DFT results

We ran r2SCAN on an O atom (bonded to 3 In and 1 Zn; 3.03 Å from the defect) at interstitial H (charge +1; as a hydroxyl; nearest metals Zn at 2.4 Å, Zn at 2.6 Å, In at 2.7 Å, In at 2.9 Å and In at 2.9 Å) in amorphous In-Zn oxide (In:Zn = 2:1) (remark: such values missed their lab check; a learned potential made the glass) and found that its ¹⁷O quadrupolar coupling constant C_Q is 2.65 MHz and its asymmetry parameter η of the electric field gradient tensor is 0.66.
We ran r2SCAN with HSE06 band edges on Si_i in cubic dysprosium sesquioxide (using elemental reference phases for the atomic chemical potentials) (remark: a lower state may be missing; an unsure finite-size correction; the guest's 4f shell is frozen; not checked against measurements) and found that its E_form (E_F at midgap) is 0.15 eV.
We ran r2SCAN on a Zn atom (bonded to 4 O; 3.35 Å from the defect) at an O vacancy with one H 3.0 Å away (charge -1; as H on metal; the missing O was bonded to 1 Ga and 2 Zn; the metals nearest to the vacant site are Ga at 1.6 Å, Zn at 1.7 Å, Zn at 2.0 Å, Zn at 3.0 Å and Zn at 3.2 Å) in amorphous InGaZnO_x (In/Ga/Zn molar ratio 5/1/3) (remark: such values missed their lab check; a learned potential made the glass; it may ionize in a larger cell; metals trap two of the electrons, and in HSE06 such forms are almost never as stable as charge +1) and found that its C_Q (e²qQ/h) of ⁶⁷Zn is 16.8 MHz and its asymmetry parameter η of the electric field gradient tensor is 0.39.
When wurtzite AlN with 16.7% Ca and 16.7% Si on the cation sublattice ((0001) thin film, -3% epitaxial strain, one Al32Ca8Si8N48 SQS supercell, lowest unconstrained path found for ferroelectric switching of 48 f.u.) is calculated with LDA (remark: not checked against measurements), the energy barrier to polarisation reversal, ΔE_b is 69.5 meV per formula unit.
When Rh_Hf in hafnium zirconate (HfZrO4) (space group Pc, #7) (polar orthorhombic phase, Hf and Zr in alternate (001) planes, charge 0, spin 1/2, about C1 symmetry, nucleus: Zr with 7 O at 2.06 to 2.29 Å, 3.62 Å from the atom with the most spin) is calculated with HSE06 (remark: hardly checked against measurements for such a metal; the isotropic part lacks core polarization), the Zr-91 spin-dipolar hyperfine constant A_dip (A∥ = A_iso + 2A_dip) is -2.40 MHz.
When a lone Zr adatom at a square-microfaceted A step on Cu(111) is calculated with transition-state theory on PBEsol with r2SCAN+rVV10's prefactor (remark: the same calculation in r2SCAN+rVV10 missed its lab check on barriers; the adatom is metastable, as it's lower once it enters or rearranges the surface), the per-path rate constant for interlayer hopping down the step at 25 °C is 4.9e-10 s⁻¹, the per-path rate constant for interlayer hopping down the step at 100 °C is 1e-05 s⁻¹, the per-path rate constant for interlayer hopping down the step at 250 °C is 0.89 s⁻¹ and the per-path rate constant for interlayer hopping down the step at 400 °C is 480 s⁻¹.
We ran optB88-vdW//rev-vdW-DF2 on Ir(cod)Cp adsorbed on Ir(111) precovered with 5.6 NH per nm² (1.61 nm² cell, cod: 1,5-cyclooctadiene) (remark: the same calculation in rev-vdW-DF2 missed its lab check on clean surfaces; the layer has a lower arrangement that the search missed; the search may have missed a lower arrangement of the layer; it binds differently on the clean surface) and found that its change in adsorption energy relative to the clean surface (positive = weaker binding) is 0.05 eV.
When the step CH4* → CH3* + H* on CH3-precovered CoAl(110) (Al/Co termination, 7.7 CH3 nm⁻²) (surface cell area 0.91 nm²) is calculated with optB88-vdW//rev-vdW-DF2 (remark: the same calculation in rev-vdW-DF2 missed its lab check on clean surfaces' barriers; the program warned about an electronic state; the barrier may be too high, as the path starts above the reactants' lowest state), the E_a,rev (from separately adsorbed products) is 0.56 eV.
When an O atom (bonded to 2 Ga and 1 Zn at 1.84 to 1.91 Å) in amorphous GaZnO_x (Ga/Zn = 1/2) (undefected host, quenched structure no. 5) is calculated with r2SCAN with semicore states (remark: such values missed their lab check; a learned potential made the glass), the ¹⁷O quadrupolar coupling constant C_Q is 4.68 MHz.
When Tc_In in bixbyite diindium trioxide (space group Ia-3, #206) (charge +1, spin 3/2, on the In site with 6 O at a mean 2.18 Å, about S6 symmetry, nucleus: In with 6 O at 2.12 to 2.27 Å, 3.35 Å from the atom with the most spin, mean of 6 alike) is calculated with HSE06 (remark: the isotropic part lacks core polarization), the A(¹¹⁵In) principal value (smallest in magnitude) is 60.9 MHz, the ¹¹⁵In A-tensor principal component (middle in magnitude) is 61.1 MHz and the largest-magnitude principal component of the indium-115 hyperfine interaction is 66.9 MHz.
We ran HSE06-D3(BJ)//r2SCAN+rVV10 on the etch step (*Si)2(*SiH)SiH + H(g) → (*Si)(*SiH)SiH2 + *Si• (H• breaking the Si-Si back bond; biaxially strained by -2%) on H-terminated Si(100)-(2×1) (one H per dimer atom) (1.14 nm² surface cell) (remark: its k-points omit Γ, so the gap may be too wide) and found that its calculated initial thin-slab band gap including surface states is 2.11 eV, its highest occupied level of the slab relative to the vacuum level before reaction is -5.29 eV, its vacuum-aligned LUMO level of the starting slab is -3.18 eV and its calculated band gap of the thin slab with adsorbed products, including surface states is 1.08 eV.
When gas-phase protolytic ligand exchange between InCl3 and CH3CH(CH3)OH forming In(CH3CH(CH3)O)Cl2 and HCl is calculated with ωB97M-V//ωB97X-D3(BJ), the heat of reaction ΔH at 298 K is 73.1 kJ mol⁻¹, the ΔG of reaction at 100 °C and 1 bar is 83.3 kJ mol⁻¹, the ΔG of reaction at 200 °C and 1 bar is 86.7 kJ mol⁻¹, the ΔG of reaction at 300 °C and 1 bar is 90.1 kJ mol⁻¹ and the ΔG of reaction at 400 °C and 1 bar is 93.4 kJ mol⁻¹.
When polar orthorhombic (Pca21) HfO2 with Al on 12.5% of the cation sites and compensating vacancies on 3.12% of the O sites (film orientation (111), biaxial strain 0%, one Hf28Al4O62 SQS, switching path: uniform, polar ↔ spacer layer swap) is calculated with r2SCAN+rVV10 (remark: a more distorted form of the stress-free polar phase is lower; another path to the same state is lower), the volume per cation site (TS) is 33.47 Å3 and the calculated energy band gap (at the transition state) is 4.39 eV.
We ran ωB97X-D3(BJ) on gaseous CrO2(CH3O)Cl and found that its total dipole moment is 3.19 D.
When polar orthorhombic (Pca21) HfO2 with Ba on 6.25% of the cation sites and compensating vacancies on 3.12% of the O sites (Hf30Ba2O62 SQS supercell, one configuration, matched to the polar phase's (001) plane at +2% biaxial strain, own lowest-energy orientation) is calculated with r2SCAN+rVV10, the V per cation is 34.23 Å3 and the average biaxial film stress σ_f (compressive negative) is 3.7 GPa.
When Ca on Y's site next to Ge on Y's site in cubic Y2O3 (space group Ia-3) (charge +1, spin 1/2, on the Y site with 6 O at a mean 2.28 Å and the Y site with 6 O at a mean 2.28 Å, about C1 symmetry, nucleus: Ca with 6 O at 2.32 to 2.60 Å, part of the defect, 2.38 Å from the atom with the most spin) is calculated with PBEsol on HSE06 geometries (remark: the isotropic part lacks core polarization), the isotropic hyperfine coupling constant a_iso of ⁴³Ca is 2.31 MHz and the anisotropic ⁴³Ca hyperfine constant b (A∥ = a + 2b) is -0.10 MHz.